Calculated properties

r2SCAN gives Zr_Y in YPdGe2 [P21/m, No. 11] (1-in-8 replacement) a substitutional energy of 1.3 eV. MACE-MPA-0 (machine-learned potential) gives P substituting for O (3-fold site) in Zn2SnO4 [Cmmm] (1 in 16) a substitutional energy of 4.3 eV. PBEsol gives the (110) surface of Sc4PS4 [I4/m] (11.5 Å film) a N(E) within ~0.2 eV of E_F of 0.247 states/eV per atom. HSE06 gives a (110) slab of V3Ru2 [P4/mmm, No. 123] (4.2 Å thick film) a WF of 4.7 eV. PBEsol predicts that Mg_Au in Ba3Au2Zn2As4 [P-3m1, No. 164] (1-in-6 replacement) has a substitutional energy of 0.7 eV. HISS predicts that the (110) surface of Mg2STe [I-42d] (6.4 Å film) has a computed VBM–CBM gap of 3.6 eV. rVV10 gives an atomically thin sheet of La2GeI2 [P-3m1, No. 164] (3L) an ionization potential (IP) of 4.9 eV. r2SCAN predicts that GaBAl3N5 [Cm, No. 8] has an electron band mass of 0.39 m0. r2SCAN+D3(BJ) gives a (010) slab of NbVO5 [P21/m, No. 11] (3.7 Å thick film) a computed smallest valence-to-conduction band gap at the same k-point of 2.482 eV. rVV10 gives C_N (site 3 of 3) in CaB2N3H13 [P21/c, No. 14] (1-in-12 replacement) a total magnetic moment per cell of 1 μB. r2SCAN+rVV10+SOC gives YZr2Pd9 [P4/mmm, No. 123] a N(E) within ~0.4 eV of E_F of 0.135 states/eV per atom. MACE-MPA-0 (machine-learned potential) predicts that Fe6Pd3PtNi4 [P1, No. 1] has an isotropic shear modulus μ (Hill approximation) of 63.97 GPa, an E_VRH of 170.6 GPa, a highest Gamma-point phonon wavenumber of the calculated cell of 240.8 cm-1, a ΔH_mix relative to Fe3Pt2Ni2 (C2/m) and Fe3Pd2Ni2 (C2/m) of -0.123 meV atom⁻¹, a Poisson's ratio (Hill) of 0.334 and a polycrystalline longitudinal elastic wave velocity v_l of 5.075 km s⁻¹. PBEsol predicts that Au_Pt in IrPtCuAl [F-43m, No. 216] (1-in-8 replacement) has a N(E) within ~0.4 eV of E_F of 0.374 states/eV per atom. HSEsol predicts that a (10-10) slab of SrSn2Se3 [P-3m1, No. 164] (3.7 Å thick film) has a computed smallest valence-to-conduction band gap at the same k-point of 1.027 eV. PBEsol gives the (001) surface of CaPdCd [Pnma] (8.4 Å film) (remark: doubtful) a N(E) within ~0.2 eV of E_F of 0.528 states/eV per atom. r2SCAN predicts that a (100) slab of In3AsS2 [Immm, No. 71] (7.9 Å thick film) has an E_surf of 0.4 J m⁻². r2SCAN gives a (110) slab of MgRuNiGa [F-43m, No. 216] (6.3 Å thick film) a computed VBM–CBM gap of 0.0 eV. LDA gives a (10-11) slab of YTi6Sn4 [R-3m, No. 166] (14.5 Å thick film) a N(E) within ~0.2 eV of E_F of 1.305 states/eV per atom. HSE06+D3 gives an atomically thin sheet of Bi2Se2Te [R3m, No. 160] (3L) an average distance from each atom to its closest neighbor of 2.961 angstrom, an out-of-plane distance between the outermost atoms of 27.12 angstrom and an average interlayer spacing of 10.03 angstrom. HSE06 gives a neutral Th-on-K antisite (site 2 of 2) in K2ThSnSe4 [P2/m] (32-atom cell) (remark: doubtful) a total magnetic moment per cell of 1 μB and a largest on-site spin moment of 0.266 μB. PET-OMat-S (machine-learned potential) gives a (110) slab of Pd2InAl [P4/mmm, No. 123] (8.6 Å thick film) an E_surf of 0.9 J m⁻². r2SCAN gives a neutral Au-on-Ta antisite in Ta2Pd9Au [P4/mmm] (24-atom cell) a mean outward relaxation of the nearest neighbours around the defect of 0.037 angstrom and a max. displacement of host atoms of 0.100 angstrom. r2SCAN gives Ba2AgB2S6 [C2/m, No. 12] an average distance between Ba and its 14 nearest neighbours of 3.513 angstrom. LDA+U gives K2NaLi3Ni2O4 [C222, No. 21] (remark: doubtful: it includes the strain energy of another functional's geometry) a ΔH_mix relative to KNa2NiO2 (I4/mmm) and KLi2NiO2 (I4/mmm) of -122.1 meV atom⁻¹. r2SCAN+D3(BJ) predicts that neutral v_S (next to 1 Sn and 2 Ta) in TaSn2S4Se2 [C2/m, No. 12] (supercell of 27 atoms) has a N(E) within ~0.4 eV of E_F of 0.232 states/eV per atom. r2SCAN+D3(BJ)-ATM predicts that N substituting for C in a sheet of Sc4C2F3 (1 in 8) has a WF of 3.7 eV. r2SCAN gives C_P in Y8As4P3S [R-3m, No. 166] (1-in-6 replacement) a substitutional energy of 3.4 eV. PBEsol predicts that the (100) surface of U2Rh2In [P4/mbm] (7.5 Å film) has a WF of 3.3 eV. r2SCAN+SOC predicts that I_Se in Pd5HgSe [P4/mmm, No. 123] (1-in-4 replacement) has a N(E) within ~0.4 eV of E_F of 0.381 states/eV per atom. SevenNet-0 (machine-learned potential) gives Co2Ni2InSnSb2 [Pmm2, No. 25] an aggregate shear-wave velocity V_S of 1.988 km s⁻¹ and a Θ_D (elastic) of 257.9 K. PBEsol gives a (001) slab of CoPd2 [Immm, No. 71] (4.0 Å thick film) a N(E) within ~0.2 eV of E_F of 1.602 states/eV per atom, a near-E_F spin polarization of -77.78 % and a largest on-site spin moment of 2.059 μB. PBEsol predicts that Co2Pd3Ni [P3m1] has a net spin moment of 0.8 μB per atom.